| Formula | System | Theory | Remark | Result |
|---|---|---|---|---|
| a free-standing (010) film of 6 cation layers cut from polar orthorhombic (Pca21) Hf0.5Zr0.5O2 | polar axis c, Hf and Zr in alternate planes, with 1 × (O replaced by 2 Cl) on each face per 27 Å² cell | r²SCAN+rVV10 | not checked against measurements | surface stress σs parallel to the 5.06 Å side of the cell (+ tensile, − compressive) -4.16 N/m; diagonal component of the surface stress tensor perpendicular to the 5.06 Å lattice vector (tension taken as positive) -1.78 N/m; shear surface stress along the 5.06 Å cell edge (absolute value) 1.50 N/m |
| substrate-free 1L 1T-HfS2 containing an intralayer C interstitial | - | r²SCAN+rVV10 with spin–orbit coupling | the same atoms are lower as another defect; one charge is never the lowest in HSE06 (negative U); such values missed their lab check | (2+/+) CTL above the VBM 0.41 eV; (2+/+) CTL below the CBM 1.16 eV; position of the +2/+1 defect transition level relative to E_vac -6.23 eV; (+/0) CTL above the VBM 0.38 eV; (+/0) CTL below the CBM 1.18 eV; position of the +1/0 defect transition level relative to E_vac -6.26 eV |